{"compound": "gas-phase reaction BiCl2(OEt) → BiCl2 + OEt", "method": "a collision-limit estimate on CCSD(T)//PBE0-D3(BJ)", "remark": "not checked against measurements", "log10 of an upper bound on the high-pressure rate constant in s⁻¹ (200 °C)": -9.4, "log10 of an upper bound on the high-pressure rate constant in s⁻¹ (300 °C)": -4.3, "log10 of an upper bound on the high-pressure rate constant in s⁻¹ (400 °C)": -0.7}
{"compound": "the gas-phase reaction Cu(nacnac)(CNMe) → Cu(nacnac) + CNMe", "system": "CNMe: methyl isocyanide, nacnac: N,N'-dimethyl-2,4-pentanediiminato", "method": "a collision-limit estimate on r2SCAN-D4//PBE0-D3(BJ)", "remark": "not checked against measurements", "log10 of an upper bound on the high-pressure rate constant in s⁻¹ (200 °C)": -2.6, "log10 of an upper bound on the high-pressure rate constant in s⁻¹ (300 °C)": 0.9, "log10 of an upper bound on the high-pressure rate constant in s⁻¹ (400 °C)": 3.3}
{"compound": "gas-phase reaction SbMe2(NHMe) → SbMe2 + NHMe", "method": "a collision-limit estimate on CCSD(T)//PBE0-D3(BJ)", "remark": "not checked against measurements", "log10 of an upper bound on the high-pressure rate constant in s⁻¹ (200 °C)": -8.5, "log10 of an upper bound on the high-pressure rate constant in s⁻¹ (300 °C)": -3.8, "log10 of an upper bound on the high-pressure rate constant in s⁻¹ (400 °C)": -0.5}
{"compound": "gas-phase reaction SiF3(SMe) → SiF3 + SMe", "method": "a collision-limit estimate on ωB97M(2)//PBE0-D3(BJ)", "remark": "not checked against measurements", "log10 of an upper bound on the high-pressure rate constant in s⁻¹ (200 °C)": -24.5, "log10 of an upper bound on the high-pressure rate constant in s⁻¹ (300 °C)": -17.0, "log10 of an upper bound on the high-pressure rate constant in s⁻¹ (400 °C)": -11.7}
{"compound": "gas-phase reaction SnCl4(NH3) → SnCl4 + NH3", "method": "a collision-limit estimate on CCSD(T)//PBE0-D3(BJ)", "remark": "not checked against measurements", "log10 of an upper bound on the high-pressure rate constant in s⁻¹ (200 °C)": 10.7, "log10 of an upper bound on the high-pressure rate constant in s⁻¹ (300 °C)": 11.7, "log10 of an upper bound on the high-pressure rate constant in s⁻¹ (400 °C)": 12.5}
{"compound": "gas-phase reaction PFCl2 → PCl2 + F", "method": "a collision-limit estimate on r2SCAN-D4//PBE0-D3(BJ)", "remark": "not checked against measurements", "log10 of an upper bound on the high-pressure rate constant in s⁻¹ (200 °C)": -35.5, "log10 of an upper bound on the high-pressure rate constant in s⁻¹ (300 °C)": -26.3, "log10 of an upper bound on the high-pressure rate constant in s⁻¹ (400 °C)": -19.9}
{"compound": "gas-phase reaction ZrCl3(NHEt) → ZrCl3 + NHEt", "method": "a collision-limit estimate on ωB97M(2)//PBE0-D3(BJ)", "remark": "not checked against measurements", "log10 of an upper bound on the high-pressure rate constant in s⁻¹ (200 °C)": -25.4, "log10 of an upper bound on the high-pressure rate constant in s⁻¹ (300 °C)": -17.7, "log10 of an upper bound on the high-pressure rate constant in s⁻¹ (400 °C)": -12.3}
{"compound": "gas-phase reaction InBr3(NMe3) → InBr3 + NMe3", "method": "a collision-limit estimate on ωB97M-V//PBE0-D3(BJ)", "remark": "not checked against measurements", "log10 of an upper bound on the high-pressure rate constant in s⁻¹ (200 °C)": 3.0, "log10 of an upper bound on the high-pressure rate constant in s⁻¹ (300 °C)": 5.8, "log10 of an upper bound on the high-pressure rate constant in s⁻¹ (400 °C)": 7.7}
{"compound": "the gas-phase reaction BMeF2 → BF2 + Me", "method": "a collision-limit estimate on ωB97M-V//PBE0-D3(BJ)", "remark": "not checked against measurements", "log10 of an upper bound on the high-pressure rate constant in s⁻¹ (200 °C)": -33.5, "log10 of an upper bound on the high-pressure rate constant in s⁻¹ (300 °C)": -24.5, "log10 of an upper bound on the high-pressure rate constant in s⁻¹ (400 °C)": -18.1}
{"compound": "the gas-phase reaction ScCp2Me → ScCp2 + Me", "method": "a collision-limit estimate on ωB97M(2)//PBE0-D3(BJ)", "remark": "not checked against measurements", "log10 of an upper bound on the high-pressure rate constant in s⁻¹ (200 °C)": -11.1, "log10 of an upper bound on the high-pressure rate constant in s⁻¹ (300 °C)": -6.0, "log10 of an upper bound on the high-pressure rate constant in s⁻¹ (400 °C)": -2.4}
{"compound": "gas-phase reaction [B(OH)3]2 → 2 B(OH)3", "method": "a collision-limit estimate on ωB97M(2)//PBE0-D3(BJ)", "remark": "not checked against measurements; the dimer is a loose pair", "log10 of an upper bound on the high-pressure rate constant in s⁻¹ (200 °C)": 13.0}
{"compound": "gas-phase reaction YCl2(OSiMe3) → YCl2 + OSiMe3", "method": "a collision-limit estimate on ωB97M-V//PBE0-D3(BJ)", "remark": "not checked against measurements", "log10 of an upper bound on the high-pressure rate constant in s⁻¹ (200 °C)": -43.9, "log10 of an upper bound on the high-pressure rate constant in s⁻¹ (300 °C)": -33.0, "log10 of an upper bound on the high-pressure rate constant in s⁻¹ (400 °C)": -25.3}